Calculated properties

We ran DFT (r2SCAN) on Dy2Tc2O7 (Fd-3m, cubic) and found that its average second-order on-site IFC of Dy atoms is 194 N/m, its average second-order on-site IFC of Tc atoms is 443 N/m and its average second-order on-site IFC of O atoms is 206 N/m. When TaRh2Zn (I4/mmm, tetragonal) is calculated with DFT (r2SCAN), the ħΩ_p is 5.0 eV, the root mean square electron velocity on the Fermi surface is 0.70 ×10⁶ m/s, the N_↑(EF) + N_↓(EF) is 0.28 per eV per atom, the λe-ph is 0.25, the transport electron-phonon coupling constant is 0.29 and the phonon energy at which the cumulative transport electron-phonon coupling reaches half its total is 14 meV. When CoSbS (Pbca, orthorhombic) is calculated with DFT (r2SCAN), the Fröhlich polaron constant α of conduction electrons is 0.142, the e⁻ polaron binding energy is 4.4 meV, the electron polaron effective mass is 0.60 m_0, the Fröhlich electron-phonon coupling parameter for holes is 0.133, the binding energy E_pol of a hole polaron is 4.1 meV and the polaron-renormalized hole effective mass is 0.49 m_0. We ran DFT (r2SCAN) on Ru3Sn7 (Im-3m, cubic) (T = 300 K) (remark: metallic, and in good metals electrons carry most of the heat; the lattice part leaves out scattering by electrons, so may be too high) and found that its lattice thermal conductivity κL is 3.6 W/mK, its lattice thermal conductivity without isotope scattering is 3.6 W/mK, its lattice thermal conductivity κL for 100 nm grains is 2.3 W/mK, its thermal diffusivity α (lattice only) is 1.9 mm²/s, its volumetric heat capacity at constant volume is 1.92 MJ/(m³ K) and its Cv-weighted anharmonic phonon linewidth as % of frequency is 1.6.